Calculated properties

Compound & System & Theory & Remark & Result \\
\hline
single gas-phase pair of neutral Cl and Sn atoms & most stable electronic state found, E = 0 for the dissociated atoms & scalar-relativistic PBE0 & not checked against measurements & V(r = 2 Å) -2.508 eV; V(r = 2.2 Å) -3.724 eV \\
neutral Cs atom interacting with a second neutral Cs atom in vacuum & most stable electronic state found, E = 0 for the dissociated atoms & scalar-relativistic ωB97M-V & not checked against measurements & V(r = 2.4 Å) 4.928 eV; V(r = 2.6 Å) 2.680 eV; V(r = 2.8 Å) 1.436 eV; V(r = 3 Å) 0.732 eV; V(r = 3.25 Å) 0.229 eV; V(r = 3.5 Å) -0.081 eV \\